r2SCAN, with independent particles run on ScZrRu₂ [Fm-3m] finished: extinction coefficient κ of the film at a wavelength of 365 nm = 2.55, thin-film refractive index (n) at λ = 365 nm = 3.84
r2SCAN+rVV10 run on Nb₈Ru [Fmmm] finished: calculated band-gap energy = 0.00 eV
r2SCAN+U run on perovskite YTiO3 [Pnma] finished: Λ50 (r2SCAN+U phonon BTE, 300 K) = 30.4 nm, four-phonon contribution to the total scattering rate of heat-carrying phonons at 300 K (BTE, r2SCAN+U) = 5.7 %
DFT-PBEsol run on ScZr3N4 [Pm-3m] finished: rigidity modulus = 172 GPa, elastic modulus (E) = 423 GPa
DFT (r2SCAN) run on Sc2O [P-3m1] finished: crystallographic density Dx = 3.81 g/cc, energy relative to competing phases = 30 meV per atom, cohesive energy per atom = 5.75 eV/atom, density of states at the Fermi level = 0.41 per eV per atom
DFT (r2SCAN) run on Pt2RhGe [I4/mcm] finished: spin polarization of the current (negative for minority spin) = 0.00 %, minimum plasma energy ħω_p over all directions = 3.10 eV, ħω_p (largest principal component) = 3.33 eV, bulk resistivity times mean free path, ρ0λ = 14.6 10⁻¹⁶ Ω m², minimum ρλ over the transport axes = 14.2 10⁻¹⁶ Ω m², worst-axis ρλ product = 15.5 10⁻¹⁶ Ω m²
Boltzmann equation in the hybrid HSE06 run on Rb2Sc4O7 [P-31m] finished: off-diagonal fraction κOD/κL at 300 K from phonon Boltzmann transport at the HSE06 level = 14.20 %, ratio of κL along the most conductive direction to that along the least conductive at 300 K (Boltzmann transport, HSE06) = 1.04, lowest principal lattice thermal conductivity κ_lat at T = 300 K with the HSE06 hybrid functional = 2.99 W m-1 K-1, average fractional linewidth Γ/ω at T = 300 K from the HSE06 phonon BTE = 2.76 %, orientationally averaged κph at T = 300 K from the BTE with HSE06 force constants = 3.08 W m-1 K-1
r2SCAN+rVV10 run on Bi₂GeO₅ [Cmc2₁] finished: rigidity modulus = 47 GPa, elastic modulus (E) = 117 GPa
Boltzmann equation in r2SCAN run on Mg2CdTeSe2 [Cmc21] finished: wave-like tunneling fraction of the lattice thermal conductivity at 300 K calculated with r2SCAN = 1.77 %, r2SCAN Boltzmann-transport lattice thermal conductivity anisotropy (highest/lowest direction) at 300 K = 1.32, lowest directional κL at 300 K (r2SCAN, phonon BTE) = 4.23 W m-1 K-1, r2SCAN average phonon linewidth-to-frequency ratio at 300 K = 1.1 %, average lattice thermal conductivity at 300 K from the Boltzmann transport equation with r2SCAN = 4.84 W m-1 K-1
DFT (r2SCAN) run on ScPt₂Si [Cmcm] finished: crystallographic density Dx = 12.12 g/cc, energy relative to competing phases = -4 meV per atom, cohesive energy per atom = 6.21 eV/atom, density of states at the Fermi level = 0.24 per eV per atom
BSE on r2SCAN run on Ca₂Ge₃O₈ [C2/m] finished: O K-edge linear dichroism = 2.09 Mb, energy of the first O K-edge peak below the conduction band minimum (BSE) = -0.1 eV
DFT (r2SCAN) run on BaTb₂Te₄ [Pnma], (100)-oriented surface (remark: 4f levels left out) finished: ionization potential = 4.57 eV
DFT (r2SCAN) run on Nd₂Si₂O₇ [C2/m] finished: formation enthalpy = -3.40 eV/atom
Boltzmann equation in the hybrid HSE06 run on stannite-type Cu₂ZnGeTe₄, temperature: 300 finished: average fractional linewidth Γ/ω at T = 300 K from the HSE06 phonon BTE = 1.26 %, off-diagonal fraction κOD/κL at 300 K from phonon Boltzmann transport at the HSE06 level = 1.17 %
Boltzmann equation in r2SCAN run on ordered Mg₀.₇₅Zn₀.₂₅Te [P-43m] finished: off-diagonal share of the lattice thermal conductivity at 300 K from r2SCAN Boltzmann transport = 0.99 %, r2SCAN Boltzmann-transport lattice thermal conductivity anisotropy (highest/lowest direction) at 300 K = 1.00, lowest directional κL at 300 K (r2SCAN) = 11.7 W m-1 K-1, mean relative phonon linewidth at 300 K (BTE, r2SCAN) = 0.91 %, average lattice thermal conductivity at 300 K from the Boltzmann transport equation with r2SCAN = 11.65 W m-1 K-1
r2SCAN+U run on NbVO₄ [P2₁/c] (remark: without LO-TO splitting) finished: maximum zone-center phonon frequency (no LO-TO splitting) = 811 cm^-1